r2SCAN+rVV10 gives the band of the Si-H stretch of SiH bonded to three Si (one mode per cell) at the reacting site after the step Si2H6(g) → Si2H5* + H* (at the two atoms of one dimer (bare Si and bare Si)) on (001) face of silicon (2×1 structure, rest of the surface covered with H) (2.4 nm² supercell) (remark: not checked against measurements; this method's intensities are noisy on Si and Ge, and weak ones by twofold or more; the product may have lower forms) an I_IR per cell (E ⊥ surface) of 11 km/mol. rev-vdW-DF2 gives the reaction CHC* → C2* + H* on Rh(111) (remark: not checked against measurements) a reaction energy for separately adsorbed reactants and products of 0.56 eV. B3LYP-D4/C-PCM with no outer waters predicts that [As(C2H3O2)(OH)2](aq) (trigonal pyramidal, singlet, ligand bound by 1 carboxyl O; ligand, in any protonation state: acetate) has an arsenic–carboxyl oxygen bond length of 1.919 Å, a shortest As–OH bond length of 1.784 Å and a longest As–OH bond length of 1.805 Å. r2SCAN ΔSCF gives a Zn atom (neighbours O at 1.92, 1.98 and 2.00 Å; H at 1.70 Å; nearest metal Zn at 2.82 Å; 1.7 Å from the defect) at interstitial H (charge -1; as H on metal; nearest metals Zn at 1.7 Å, In at 1.8 Å, Ga at 2.5 Å, Zn at 3.3 Å and Zn at 3.3 Å) in a-InGaZnO4 model prepared by cooling at 270 K/ps (remark: not checked against measurements; a learned potential made the glass; usually not the lowest form at this charge; without the cell's charged background, about 0.2 eV higher per unit of positive charge) an E_B(Zn 2p) − ⟨E_B(Zn 2p, defect-free film)⟩ of 0.24 eV. transition-state theory on rev-vdW-DF2//r2SCAN+rVV10 predicts that the reaction Ru(PhEt)(Et-chd) → Ru(PhEt)* + Et-chd* (Ru(PhEt)(Et-chd) = (1-ethyl-1,4-cyclohexadiene)(ethylbenzene)ruthenium) at a full inhibitor layer of butanethiol (bound by BuSH → C4H9S* + ½ H2; 5.7 per nm²) on clean (0001) surface of ruthenium (1.57 nm² supercell, gas pressure 10 Pa) (remark: not checked against measurements; a surface atom is drawn up, over an unknown barrier; from a constrained structure, not a true saddle; its electronic state is in doubt; the final products' energy is unknown; with estimated vibrations) has a log10 of the net turnover frequency in s⁻¹ at 150 °C, neglecting competing reactions of -87.8, a log10 of the net turnover frequency in s⁻¹ at 250 °C, neglecting competing reactions of -71.1 and a log10 of the net turnover frequency in s⁻¹ at 350 °C, neglecting competing reactions of -59.7. ωB97X-D3(BJ) predicts that gaseous RhO(OH)⁻ (quartet, anion of: hydroxooxorhodium) has a harmonic normal-mode frequency no. 1 of 6 counted from the lowest of 147 1/cm, a harmonic normal-mode frequency no. 2 of 6 counted from the lowest of 150 1/cm, a harmonic normal-mode frequency no. 3 of 6 counted from the lowest of 490 1/cm, a harmonic normal-mode frequency no. 4 of 6 counted from the lowest of 598 1/cm, a harmonic normal-mode frequency no. 5 of 6 counted from the lowest of 843 1/cm and a harmonic normal-mode frequency no. 6 of 6 counted from the lowest of 3885 1/cm. ωB97M-V//PBE0-D3(BJ) predicts that the gas-phase reaction TaCl4(O2CH) → TaHCl4 + CO2 (remark: not checked against measurements) has a 298 K reaction enthalpy of 119.6 kJ/mol, a reaction Gibbs energy, Δ_rG, at T = 298 K and p = 1 bar of 72 kJ/mol, a reaction Gibbs energy, Δ_rG, at T = 500 K and p = 1 bar of 39 kJ/mol and a reaction Gibbs energy, Δ_rG, at T = 700 K and p = 1 bar of 7 kJ/mol. RPBE predicts that the asymmetric [111] tilt grain boundary in fcc Ir with misorientation angle 25.9° and boundary planes (-9 16 -7)/(-1 1 0) (remark: not checked against measurements) has a grain boundary energy (γ_gb) of 1.8 J m-2. r2SCAN+rVV10 gives the reaction PH3(g) → PH2* + H* (dissociative adsorption; PH2 goes to the Si atom and H to the C atom) at two bonded surface atoms (bare Si and bare C) on otherwise H-covered 4H-SiC(11-20) (surface cell area 1.07 nm²) a ZPE contribution to the surface reaction barrier E_a, referenced to the adsorbed reactant of -0.10 eV, a zero-point energy correction to the transition-state energy relative to the separated reactants of 0.00 eV, a zero-point correction to E_ads before reaction of 0.10 eV and a ZPE contribution to the overall reaction energy, from the separated reactants to the product of 0.16 eV. CCSD(T)//ωB97X-D3(BJ) gives the gas-phase ion-pair formation e⁻ + Ti(NH2)(NMe2) → Ti(NH2)⁺ + NMe2⁻ + e⁻ (remark: not checked against measurements; a structure keeps a stray imaginary mode) a 0 K thermochemical threshold energy of 9.58 eV. PBEsol predicts that the band of the O-H stretch of OH bonded to three Zn (2 modes per cell) at the reacting site before the step O-H* + SiMe3(NMe2) → O-SiMe3* + HNMe2 on hydroxylated wz-ZnO(0001) with 5.6 OH per nm² in bridging positions (1.1 nm² supercell) (remark: not checked against measurements; the slab has an unscreened polarization field) has an I_IR per cell (E ⊥ surface) of 3.2 km/mol. HSE06 on r2SCAN geometries gives a Zn atom (bonded to 4 O; 2.42 Å from the defect) at interstitial H (charge -1; as H on metal; nearest metals In at 1.8 Å, In at 2.3 Å, Zn at 2.4 Å, Zn at 3.0 Å and Zn at 3.1 Å) in amorphous In-Ga-Zn oxide (In:Ga:Zn = 2:1:1) (remark: such values missed their lab check; a learned potential made the glass; usually not the lowest form at this charge) an electric quadrupole interaction constant C_Q(⁶⁷Zn) of 17.8 MHz. transition-state theory on optB88-vdW//r2SCAN+rVV10 predicts that Mo(CO)6 adsorbed on a full inhibitor layer of butylamine (bound by BuNH2 → C4H10N* + ½ H2; 5.9 per nm²), less one molecule per cell, on clean (110) surface of molybdenum (1.54 nm² surface unit cell) (remark: not checked against measurements; it binds more strongly between the inhibitors; its electronic state is in doubt; with estimated vibrations) has an activation energy of non-dissociative desorption at 250 °C (Arrhenius) of 0.55 eV, a log10 k_des (k_des in s⁻¹) for desorption of the intact molecule at 150 °C of 9.9, a log10 k_des (k_des in s⁻¹) for desorption of the intact molecule at 250 °C of 11.1 and a log10 k_des (k_des in s⁻¹) for desorption of the intact molecule at 350 °C of 12.0. harmonic transition-state theory on r2SCAN+rVV10//rev-vdW-DF2 gives RuCl2(CO)3* + H* → RuCl(CO)3* + HCl* on Ru/Si-terminated CsCl-type RuSi(110) (remark: the same calculation in rev-vdW-DF2 missed its lab check on barriers) a log10 of the forward reaction rate per site in s⁻¹ at unit coverages and 200 °C of 2.1, a log10 of the forward reaction rate per site in s⁻¹ at unit coverages and 300 °C of 4.1, a log10 of the forward reaction rate per site in s⁻¹ at unit coverages and 400 °C of 5.5 and a log10 of the site-normalized backward rate constant in s⁻¹ at unit coverages, 300 °C of 8.5. transition-state theory with Eckart tunneling on ωB97M-V//ωB97X-D3(BJ) predicts that the gas-phase silylation Ir(acac)(CO)2 + SiH2Cl2 → Ir(SiHCl2)(CO)2 + Hacac (Hacac: acetylacetone (enol), acac: acetylacetonate) (remark: not checked against measurements) has a log10 of the per-collision reaction probability at 100 °C in the high-pressure limit of -16.9, a log10 of the per-collision reaction probability at 200 °C in the high-pressure limit of -14.4, a log10 of the per-collision reaction probability at 300 °C in the high-pressure limit of -12.7 and a log10 of the per-collision reaction probability at 400 °C in the high-pressure limit of -11.5. r2SCAN-D4//ωB97X-D3(BJ) predicts that gaseous Ti(NMe2)3 (name: tris(dimethylamido)titanium) (remark: not checked against measurements) has an IP_vert of 5.59 eV and an adiabatic ionization energy of 5.40 eV. rev-vdW-DF2//r2SCAN+rVV10 predicts that the reaction [C3H9O3Si]* + HfCl4 → Cl* + [C3H9O3Si]HfCl3* at a full inhibitor layer of trimethoxy(phenyl)silane (bound by SiPh(OMe)3 → SiC9H13O3* + ½ H2; 1.3 per nm²) on clean (110) surface of tungsten (1.48 nm² surface unit cell) (remark: not checked against measurements) has a ΔE_rxn (separated reactants → adsorbed products) of -1.51 eV. optB88-vdW//r2SCAN+rVV10 gives the reaction N-H* + MoO2Cl2 → N-MoO2Cl* + HCl at a full inhibitor layer of pinacolborane (bound by HBpin + H* → BC6H12O2* + H2; 1.7 per nm²) on amorphous Si3N4 surface with 4.3 NH2 nm⁻² and 4.3 NH nm⁻² (1.16 nm² surface unit cell) (remark: not checked against measurements; an unconfirmed saddle; its edge-sharing tetrahedra may be unusually reactive; one patch of a glass that a learned potential made; the slab has a lower form) an E_TS relative to the separated reactants of 0.24 eV and a surface reaction barrier starting from the adsorbed state of 1.12 eV. transition-state theory on HSE06-D3(BJ)//r2SCAN+rVV10 gives MoO2Cl2 adsorbed on a full inhibitor layer of aniline (bound by aniline + OH* → C6H6N* + H2O; 3.4 per nm²) on OH-terminated amorphous SiO2 (4.1 OH nm⁻²) (1.45 nm² surface unit cell) (remark: not checked against measurements; one patch of a glass that a learned potential made; the slab has a lower form; with estimated vibrations) an activation energy of non-dissociative desorption at 400 °C (Arrhenius) of 0.55 eV, a log10 k_des (k_des in s⁻¹) for desorption of the intact molecule at 250 °C of 11.1, a log10 k_des (k_des in s⁻¹) for desorption of the intact molecule at 400 °C of 12.3 and a log10 k_des (k_des in s⁻¹) for desorption of the intact molecule at 550 °C of 13.0. HSE06 on r2SCAN geometries predicts that an O atom (bonded to 2 In and 2 Zn; 3.19 Å from the defect) at an O vacancy (charge 0; the missing O was bonded to 3 In and 2 Zn; nearest metals In at 1.5 Å, Zn at 2.2 Å, Zn at 2.3 Å, In at 2.6 Å and In at 2.6 Å) in a-InZnO (In:Zn = 1:5) (remark: such values missed their lab check; a learned potential made the glass) has a ¹⁷O NMR quadrupolar coupling parameter C_Q of -2.62 MHz. r2SCAN+rVV10//rev-vdW-DF2 gives the reaction HCHO* → CH2* + O* on Al/Rh-terminated RhAl(110) (remark: the same calculation in rev-vdW-DF2 missed its lab check) an activation barrier relative to the adsorbed reactant of 0.50 eV and an E_TS − E(gas-phase reactant) of -0.91 eV. HSE06 gives Al-site Zn near the a-Al2O3/a-InGaZn4O7 interface (2.1 Å from interface 1 in a-Al2O3, coordinated by 4 O) (remark: one site in one model) a spin-only total magnetic moment of the supercell, charge state -1 of 0.00 μ_B, a nearest-neighbour distance of the Zn atom (Zn–O), q = -1 of 1.918 Å and a q_IAO(Zn), charge state -1 of 1.54 e. r2SCAN+rVV10 predicts that anatase-structured TiO2 (epitaxial (001) film fully strained on LaNiO3, I41/amd phase) (remark: not checked against measurements) has an O contribution to the valence band maximum of 0.97 and a titanium character of the conduction-band-edge states of 0.98. LDA on r2SCAN+rVV10 geometries gives a wurtzite-structured AlN(0001) thin film with nitrogen-terminated MoN(0001) top and bottom electrodes shorted together (8 cation layers thick, NiAs-type MoN strained to match the film, abrupt interfaces, single domain) (remark: not checked against measurements; an electrode reconstructed) an electric field in the film perpendicular to the interfaces (positive in the polarisation direction) of 4.0 MV/cm. r2SCAN molecular dynamics predicts that one impact of a neutral 75 eV Ar atom on bare monoclinic HfO2(-111) (incident along the normal, aimed at a point 0.1 Å from the highest Hf atom, on a line that passes 1.69 Å from O at the top and 0.10 Å from Hf 0.9 Å below the top, slab at 0 K, depths below the host's highest atom, negative above it) (remark: the pseudopotentials make the closest collision's repulsion too high; one trajectory, not a mean) has a projectile's kinetic energy 20.8 fs into the simulation of 3.69 eV, a projectile's kinetic energy 27.3 fs into the simulation of 31.05 eV, a projectile's kinetic energy 32.6 fs into the simulation of 32.02 eV, a projectile's kinetic energy 37.8 fs into the simulation of 32.19 eV and a projectile's kinetic energy 43 fs into the simulation of 32.20 eV. LAK on r2SCAN geometries gives an O atom (bonded to 4 In; 3.26 Å from the defect) at an O vacancy (charge 0; the missing O was bonded to 3 In; nearest metals In at 1.7 Å, In at 2.0 Å, In at 2.1 Å, In at 3.7 Å and In at 3.7 Å) in a-InGaO (In:Ga = 3:1) (remark: such values missed their lab check; a learned potential made the glass; the structure isn't a minimum in HSE06; it may ionize in a larger cell) a ¹⁷O NMR quadrupolar coupling parameter C_Q of 1.78 MHz. CCSD(T)//ωB97X-D3(BJ) predicts that the appearance of I⁺ from gaseous CBrI under electron impact (co-products: CBr + 2 e⁻) has a 0 K thermochemical threshold energy of 12.24 eV. ωB97M-V//ωB97X-D3(BJ) gives the gas-phase dissociation ClF3⁺ → ClF2 + F⁺ (remark: not checked against measurements) a reaction energy for dissociation at 0 K of 7.06 eV. scalar-relativistic PBE0 gives the Kr–Pb pair (neutral atoms, isolated) (lowest-energy state found, with respect to the isolated atoms) (remark: not checked against measurements) an interaction potential at an internuclear distance of 0.8 Å of 683.7 eV, an interaction potential at an internuclear distance of 0.9 Å of 424.6 eV and an interaction potential at an internuclear distance of 1 Å of 270.0 eV. scalar-relativistic r2SCAN predicts that the S–Ta pair (neutral atoms, isolated) (lowest-energy state found, with respect to the isolated atoms) (remark: not checked against measurements) has an interaction potential at an internuclear distance of 0.6 Å of 876.6 eV, an interaction potential at an internuclear distance of 0.7 Å of 515.7 eV and an interaction potential at an internuclear distance of 0.8 Å of 317.2 eV. r2SCAN gives a Zn atom (bonded to 5 O; 3.44 Å from the defect) at an O vacancy (charge 0; the missing O was bonded to 2 Ga and 1 Zn; nearest metals Ga at 1.5 Å, Ga at 1.6 Å, Zn at 2.1 Å, Zn at 3.4 Å and Ga at 3.5 Å) in amorphous 1:2:1 indium-gallium-zinc oxide (remark: such values missed their lab check; a learned potential made the glass) an electric quadrupole interaction constant C_Q(⁶⁷Zn) of 20.0 MHz and a quadrupolar asymmetry parameter η_Q of 0.81. rev-vdW-DF2//r2SCAN+rVV10 gives the reaction [C6H6N]* + MoOF4 → F* + [C6H6N]MoOF3* at a full inhibitor layer of aniline (bound by aniline → C6H6N* + ½ H2; 4.5 per nm²) on TiN(100) (clean surface) (1.78 nm² surface unit cell) (remark: not checked against measurements; from a constrained structure, not a true saddle; the top may be a constrained point on the way into the layer) an E_TS relative to the separated reactants of 0.95 eV.